K2Cu2ThTe4 (space group C2/m) by HSE => theoretical least direct gap 1.01 eV
Ru4Ir3 (space group R-3m) by r²SCAN => formation energy -0.01 eV per atom